{"compound": "a-InGaZnO4 cooled at a rate of 3 × 10¹² K/s", "system": "O atom (neighbours Ga at 1.86 Å (which has 4 O), Zn at 2.02 Å (4 O), Zn at 2.08 Å (4 O), Zn at 2.17 Å (4 O); 2.56 Å from the defect) at an O vacancy (charge +2; the missing O was bonded to 1 In and 2 Ga; nearest metals Ga at 2.4 Å, Zn at 2.7 Å, Ga at 2.7 Å, In at 2.8 Å and Zn at 2.8 Å), 1 eV broadening, energy scale calibrated to ZnO's measured peak", "method": "LAK with a full core hole on r2SCAN geometries", "remark": "such values missed their lab check; a learned potential made the glass", "onset of the O K-edge absorption (where the cross-section reaches 0.25 Mb) [eV]": 531.95, "centroid of the O K-edge absorption (over 528 to 548 eV) [eV]": 538.37, "peak energy of the O K-edge absorption (1st of 3 peaks) [eV]": 534.0, "peak energy of the O K-edge absorption (2nd of 3 peaks) [eV]": 543.6, "peak energy of the O K-edge absorption (3rd of 3 peaks) [eV]": 547.1}
{"compound": "amorphous Ga2O3", "system": "O atom (neighbours Ga at 1.80 Å (which has 4 O), Ga at 1.89 Å (6 O), Ga at 2.14 Å (6 O)), defect-free, quenched sample 4, 1 eV broadening, energy scale calibrated to ZnO's measured peak", "method": "r2SCAN with a full core hole", "remark": "such values missed their lab check; a learned potential made the glass", "onset of the O K-edge absorption (where the cross-section reaches 0.25 Mb) [eV]": 532.42, "centroid of the O K-edge absorption (over 528 to 548 eV) [eV]": 538.73, "peak energy of the O K-edge absorption (1st of 2 peaks) [eV]": 534.6, "peak energy of the O K-edge absorption (2nd of 2 peaks) [eV]": 538.9}